Computed values

a-Al2O3 with an OH site density of 7.2 sites/nm², reaction O-[C4H12NSi]* + AlMe3 → O-AlMe2* + [C4H12NSi]Me (AlMe3 = trimethylaluminium) at a full inhibitor layer of bis(dimethylamino)dimethylsilane (bound by SiMe2(NMe2)2 + H* → SiC4H12N* + C2H7N; 1.8 per nm²), less one molecule per cell,, 1.11 nm² cell, gas at 10 Pa | transition-state theory on r2SCAN+rVV10 (remark: not checked against measurements; from a constrained structure, not a true saddle; one patch of a glass that a learned potential made; other bonds change too; the slab has a lower form; with estimated vibrations) | log10 of the prefactor of the reaction from the adsorbed state in s⁻¹ (250 °C) 13.1 | log10 of the rate constant of the reaction from the adsorbed state in s⁻¹ (250 °C) 0.1
adsorbate-free Rh(111), C atom (bonded to 3 H and Al) of intact adsorbed AlMe3, coverage 1.01 per nm² | r2SCAN ΔSCF on r2SCAN+rVV10 geometries (remark: not checked against measurements) | core-level C 1s binding-energy shift (relative to C bonded to 3 H and Al in gaseous AlMe3, after adding the adsorbate-free surface's work function) -1.07 eV | initial-state part of the C 1s shift (relative to C bonded to 3 H and Al in gaseous AlMe3, after adding the adsorbate-free surface's work function) 0.87 eV | final-state (screening) part of the C 1s shift (relative to C bonded to 3 H and Al in gaseous AlMe3, after adding the adsorbate-free surface's work function) -1.94 eV
Si2Cl6 adsorbed on Si-terminated ZrSi2(021) (axes c < a < b) | r2SCAN+rVV10//rev-vdW-DF2 (remark: the same calculation in rev-vdW-DF2 missed its lab check on binding energies) | harmonic free energy of adsorption at 10 Pa (200 °C) 0.77 eV | harmonic free energy of adsorption at 10 Pa (300 °C) 1.03 eV | harmonic free energy of adsorption at 10 Pa (400 °C) 1.29 eV
MoOCl4 adsorbed on Mo/N-terminated β-Mo2N(001) | detailed balance with unit sticking on optB88-vdW//rev-vdW-DF2 (remark: the same calculation in rev-vdW-DF2 missed its lab check on binding energies; some starts fell apart, so it may be short-lived) | log10 of the desorption rate constant in s⁻¹ (200 °C) -47.9 | log10 of the desorption rate constant in s⁻¹ (300 °C) -36.3 | log10 of the desorption rate constant in s⁻¹ (400 °C) -28.2
La-doped wurtzite Al0.75Sc0.25N with La on 4.17% of cation sites, stress-free, one quasi-random Al34Sc12La2N48 cell, uniform polarization reversal through the layered hexagonal structure | r2SCAN meta-GGA (remark: the same calculation in r2SCAN+rVV10 missed its lab check; real films switch at far lower fields) | intrinsic coercive field from the path's steepest slope (forward) 22.0 MV/cm | intrinsic coercive field from the path's steepest slope (backward) 21.6 MV/cm
HfO2 (amorphous, 6.7 surface OH per nm²), surface O atom (bonded to Hf, and to Mo of the adsorbate; 0.8 Å below the adsorbate-free surface's top heavy atom) beside intact adsorbed MoF6, coverage 0.84 per nm² | PBEsol ΔSCF on r2SCAN+rVV10 geometries (remark: its lab check passed, but had no case like this; one small patch, and a learned potential made the glass; partly dissociated, with a bond stretched by over 18%; a bond of the surface opens; less sure, as electrons probably drifted into a level that the hole pulls down) | core-level O 1s binding energy (from the vacuum level of the adsorbate-free surface, calibrated to one measured line) 536.15 eV | core-level O 1s binding-energy shift (relative to the substrate's own line) 1.64 eV
V–O bond cleavage in VO(OH)2-OVO(OH)2 (a cluster model of V2O5) by H3PO4 in aqueous solution, 3 further explicit waters, etchant at 1 mol/L, a path on which the metal first binds the new group | ωB97M-V/C-PCM//B3LYP-D4 (remark: this method missed its lab check; includes the metal's uptake of water; the metal may hold too few waters; forms with a further bridge, which can be much lower, were left out) | Gibbs energy of the reactant complex relative to the separated reactants (25 °C) 47.0 kJ/mol | Gibbs energy of the first transition state relative to the separated reactants (V-O forms, 25 °C) 45.6 kJ/mol | Gibbs energy of the first intermediate relative to the separated reactants (with the bond whole and a new group other than water on the metal, 25 °C) 9.9 kJ/mol | Gibbs energy of the second intermediate relative to the separated reactants (with the bond whole and a new group other than water on the metal, 25 °C) 53.1 kJ/mol | Gibbs energy of the third transition state relative to the separated reactants (V-O breaks, 25 °C) 52.5 kJ/mol | Gibbs energy of the product complex relative to the separated reactants (25 °C) 48.2 kJ/mol
B4C in Cm, interstitial Al | DD-RSH-CAM (remark: a lower state may be missing; this method missed its lab check) | transition level above valence band (+3/+1) 1.74 eV | transition level below conduction band (+3/+1) 2.27 eV | transition level above valence band (+1/-1) 2.65 eV | transition level below conduction band (+1/-1) 1.37 eV | transition level above valence band (-1/-2) 3.43 eV | transition level below conduction band (-1/-2) 0.59 eV
clean tungsten (110) surface, reaction HfCpCl3 → Hf(C5H5)Cl2* + Cl* (HfCpCl3 = trichloro(cyclopentadienyl)hafnium), 1.13 nm² cell, gas at 10 Pa | transition-state theory on r2SCAN+rVV10 (remark: this method missed its lab check on sticking probabilities; an upper limit; no saddle was found; the adsorbed molecule has a nearly broken bond) | log10 of the net rate per site in s⁻¹, ignoring competing reactions (150 °C) 4.1 | log10 of the net rate per site in s⁻¹, ignoring competing reactions (250 °C) 4.1 | log10 of the net rate per site in s⁻¹, ignoring competing reactions (350 °C) 4.1 | log10 of the net rate per site in s⁻¹, ignoring competing reactions (450 °C) 4.0
bixbyite In2O3 in Ia-3, No. 206, In-site Mn, charge +1, spin 3/2, on the In site with 6 O at a mean 2.18 Å, about S6 symmetry, nucleus: O with 4 In at 2.11 to 2.23 Å, 4.02 Å from the atom with the most spin, mean of 6 alike | DD-PBE0 on HSE06 geometries | isotropic ¹⁷O hyperfine coupling a -0.38 MHz | axial ¹⁷O hyperfine coupling b (A∥ = a + 2b) -0.23 MHz | quadrupole coupling eQVzz/h of ¹⁷O 1.66 MHz | net spin on the atom (in its Voronoi cell) 0.000 electrons
Al(C2H5)3F* → Al(C2H5)2F* + C2H5* on Al-terminated RuAl(100) | harmonic transition-state theory on optB88-vdW//rev-vdW-DF2 (remark: the same calculation in rev-vdW-DF2 missed its lab check on barriers; no saddle, as the path falls straight to the products) | log10 of the forward rate constant in s⁻¹ (200 °C) 9.0 | log10 of the forward rate constant in s⁻¹ (300 °C) 9.2 | log10 of the forward rate constant in s⁻¹ (400 °C) 9.3 | log10 of the backward rate constant in s⁻¹ (300 °C, per site at unit coverages) 7.1
N on O's site in amorphous In-Zn oxide (In:Zn = 5:1), at an O site originally bonded to In at 2.09 Å, In at 2.10 Å, In at 2.16 Å | HSE06 hybrid DFT (remark: a learned potential made the glass; not checked against measurements, and a related check on crystals missed; a single hole may be bound too weakly; one site in one model; may include the glass's own relaxation) | effective correlation energy U -1.05 eV